Simulation summary

We ran PBEsol on the (110) face of Z phase (NbCrN) (thickness t = 6.4 Å) and found that its near-Fermi-level density of states (DOS, window half-width ≈ 0.2 eV) is 0.639 states/eV per atom. We ran LDA on the (11-20) surface of Ti2SnN (space group R3m) (7.7 Å film) and found that its near-Fermi-level density of states (DOS, window half-width ≈ 0.2 eV) is 0.664 states/eV per atom. When the (11-20) face of Co-Pd-Ni compound Co2Pd3Ni2 (space group R3m) (thickness t = 3.9 Å) is calculated with r2SCAN, the near-Fermi-level density of states (DOS, window half-width ≈ 0.2 eV) is 0.805 states/eV per atom, the spin polarization near EF is -65.64 % and the maximum site-projected spin moment is 2.247 μ_B. We ran PBEsol on the (10-10) face of Ce-Sn compound CeSn (space group P63/mmc) (thickness t = 7.5 Å) and found that its near-Fermi-level density of states (DOS, window half-width ≈ 0.2 eV) is 3.779 states/eV per atom. We ran r2SCAN on the (11-20) face of Pt-Ag-Cu-Al compound PtAgCu5Al (space group R3m) (thickness t = 8.3 Å) and found that its near-Fermi-level density of states (DOS, window half-width ≈ 0.2 eV) is 0.389 states/eV per atom. When SnSiGe2 (space group P-3m1) is calculated with r2SCAN, the near-Fermi-level density of states (DOS, window half-width ≈ 0.2 eV) is 0.029 states/eV per atom. We ran PBEsol on the (001) surface of Mn5Ga6 (space group Immm) (11.8 Å film) and found that its near-Fermi-level density of states (DOS, window half-width ≈ 0.2 eV) is 0.696 states/eV per atom, its spin polarization near EF is -42.35 % and its maximum site-projected spin moment is 3.388 μ_B. We ran PBEsol on the (101) face of hafnium tantalum carbide HfTaC2 (space group P4/nmm) (thickness t = 9.0 Å) and found that its near-Fermi-level density of states (DOS, window half-width ≈ 0.2 eV) is 0.235 states/eV per atom. When the (001) face of Mg-Sc-Zn compound MgScZn3 (space group Cmcm) (thickness t = 4.3 Å) is calculated with PBEsol, the near-Fermi-level density of states (DOS, window half-width ≈ 0.2 eV) is 0.887 states/eV per atom. When the (001) face of barium indium oxide Ba4InO (space group I41/a) (thickness t = 13.5 Å) is calculated with HSE06, the near-Fermi-level density of states (DOS, window half-width ≈ 0.2 eV) is 0.872 states/eV per atom. We ran MS1 on a nanosheet of tantalum nickel telluride TaNi2Te3 (space group P21/m) (2 monolayers) and found that its near-Fermi-level density of states (DOS, window half-width ≈ 0.2 eV) is 0.418 states/eV per atom. We ran OFR2 on the Ba-Ca-Mg compound Ba3CaMg (space group Cmcm) and found that its near-Fermi-level density of states (DOS, window half-width ≈ 0.2 eV) is 1.506 states/eV per atom. We ran r2SCAN+rVV10+SOC on the (110) face of Ba-Cu-Zn compound Ba4CuZn (space group P4/mmm) (thickness t = 11.3 Å) and found that its near-Fermi-level density of states (DOS, window half-width ≈ 0.2 eV) is 1.023 states/eV per atom. When the (10-10) face of uranium cobalt silicide U2Co3Si (space group P63/mmc) (thickness t = 8.7 Å) is calculated with optPBE-vdW, the near-Fermi-level density of states (DOS, window half-width ≈ 0.2 eV) is 1.619 states/eV per atom, the spin polarization near EF is 17.13 % and the maximum site-projected spin moment is 1.536 μ_B. We ran r2SCAN+SOC on the (110) face of Sr-Sn compound SrSn4 (space group Cmcm) (thickness t = 18.3 Å) (remark: doubtful) and found that its near-Fermi-level density of states (DOS, window half-width ≈ 0.2 eV) is 0.468 states/eV per atom. We ran LDA on the (100) face of Y-Rh-Sn compound YRh2Sn (space group I4/mmm) (thickness t = 6.7 Å) (remark: doubtful) and found that its near-Fermi-level density of states (DOS, window half-width ≈ 0.2 eV) is 0.646 states/eV per atom.